Calculated properties

Calculations on ZB GaN containing 25% strontium and 25% titanium (cation basis) (fully relaxed, single Ga$_{24}$Sr$_{12}$Ti$_{12}$N$_{48}$ SQS) with r²SCAN+rVV10 yield an average effective coordination number of Ga of 3.8, a mean bond distance of Ga to its bonded neighbours of 1.966 Å, an average effective coordination number of Ti of 3.8, a mean bond distance of Ti to its bonded neighbours of 1.929 Å, an average effective coordination number of Sr of 4.0 and a mean bond distance of Sr to its bonded neighbours of 2.429 Å.

With r²SCAN+rVV10, we obtain for ZB GaN containing 8.33% beryllium and 8.33% silicon (cation basis) (fully relaxed, single Ga$_{40}$Be$_4$Si$_4$N$_{48}$ SQS) an average effective coordination number of Ga of 4.0, a mean bond distance of Ga to its bonded neighbours of 1.938 Å, an average effective coordination number of Si of 4.0, a mean bond distance of Si to its bonded neighbours of 1.771 Å, an average effective coordination number of Be of 3.9 and a mean bond distance of Be to its bonded neighbours of 1.802 Å.

With r²SCAN+rVV10, we obtain for wurtzite GaN with Sr on 16.7% of the cation sites and Sn on 16.7% of the cation sites (stress-free, one quasi-random Ga32Sr8Sn8N48 cell) an average effective coordination number of Ga of 3.8, a mean bond distance of Ga to its bonded neighbours of 1.963 Å, an average effective coordination number of Sr of 4.1, a mean bond distance of Sr to its bonded neighbours of 2.416 Å, an average effective coordination number of Sn of 4.0 and a mean bond distance of Sn to its bonded neighbours of 2.073 Å.

With r²SCAN+rVV10, we obtain for Ga-doped rock-salt MgO (2 Ga replacing Mg, 1 Mg vacancy, 16 formula units) (lowest-energy configuration in the search, zero-stress geometry, symmetry I4/mmm) (remark: not checked against measurements) an effective CN of Ga atoms of 5.7, a maximum Ga displacement from the ideal position of 0.00 Å and a maximum O displacement from the ideal position of 0.18 Å.

With r²SCAN+rVV10, we obtain for rock-salt GaN co-doped with 4.17 at.% Ca and 4.17 at.% Sn (cation basis) (fully relaxed, single Ga$_{44}$Ca$_2$Sn$_2$N$_{48}$ SQS) an average effective coordination number of Ga of 5.9, a mean bond distance of Ga to its bonded neighbours of 2.113 Å, an average effective coordination number of Sn of 6.0, a mean bond distance of Sn to its bonded neighbours of 2.161 Å, an average effective coordination number of Ca of 6.0 and a mean bond distance of Ca to its bonded neighbours of 2.303 Å.

With r²SCAN+rVV10, we obtain for zinc blende GaN with Be on 12.5% of the cation sites and Sn on 12.5% of the cation sites (stress-free, one quasi-random Ga36Be6Sn6N48 cell) an average effective coordination number of Ga of 4.0, a mean bond distance of Ga to its bonded neighbours of 1.946 Å, an average effective coordination number of Sn of 4.0, a mean bond distance of Sn to its bonded neighbours of 2.049 Å, an average effective coordination number of Be of 3.9 and a mean bond distance of Be to its bonded neighbours of 1.814 Å.

Calculations on rock salt GaN with Zn on 25% of the cation sites and Sn on 25% of the cation sites (stress-free, one quasi-random Ga24Zn12Sn12N48 cell) with r²SCAN+rVV10 yield an average effective coordination number of Ga of 5.4, a mean bond distance of Ga to its bonded neighbours of 2.101 Å, an average effective coordination number of Sn of 6.0, a mean bond distance of Sn to its bonded neighbours of 2.178 Å, an average effective coordination number of Zn of 5.7 and a mean bond distance of Zn to its bonded neighbours of 2.222 Å.